## gas-phase dissociative ionization e⁻ + Mo(tBu)Cl5 → MoCl5 + tBu⁺ + 2 e⁻
ωB97M-V//ωB97X-D3(BJ) results
remark: not checked against measurements; the neutral has a lower form
thermochemical threshold energy at 0 K: 6.68 eV

## PdF3⁺ formation from gas-phase PdF4 (e⁻ + PdF4 → PdF3⁺ + F + 2e⁻)
B2GP-PLYP-D3(BJ)//ωB97X-D3(BJ) results
remark: not checked against measurements; a ground state's spin is unsure
thermochemical threshold energy at 0 K: 13.97 eV

## silicon nitride (Si3N4) (P6_3/m, hexagonal), decohesion at a (10-10) layer of interstitial hydrogen atoms, β-Si3N4-type structure, 4.53 H per nm² or 1 per primitive cell of the plane, neutral cell, cut between atomic planes 1.24 Å apart, with Si outermost on both sides
r2SCAN results
traction (at a rigid opening of 0.25 Å): 45.9 GPa
traction (at a rigid opening of 0.4 Å): 50.9 GPa
traction (at a rigid opening of 0.45 Å): 50.6 GPa
traction (at a rigid opening of 0.65 Å): 44.8 GPa
traction (at a rigid opening of 0.9 Å): 33.0 GPa
traction (at a rigid opening of 1.4 Å): 13.7 GPa

## Ta5B6 (Cmmm, orthorhombic), r2SCAN structure, axes a < c < b
HSE06 + Boltzmann transport with a constant relaxation time results
remark: the same calculation in r2SCAN missed its lab check on Hall coefficients for a constant mean free path
ordinary weak-field Hall coefficient at 295 K (negative if electron-like) (field along a): -6.50 ×10⁻¹⁰ m³/C
ordinary weak-field Hall coefficient at 295 K (negative if electron-like) (field along b): -2.86 ×10⁻¹⁰ m³/C
ordinary weak-field Hall coefficient at 295 K (negative if electron-like) (field along c): -1.19 ×10⁻¹⁰ m³/C
ordinary weak-field Hall coefficient at 295 K (negative if electron-like) (averaged over directions): -3.52 ×10⁻¹⁰ m³/C